GaAlMg₅Ca [C2/c, No. 15] by PET-OMat-S (machine-learned potential) (remark: doubtful: the cell and its end members may not have kept one structure) => ΔH_mix relative to CaMg₅Ga₂ (Immm) and CaMg₅Al₂ (Immm) 7.511 meV/atom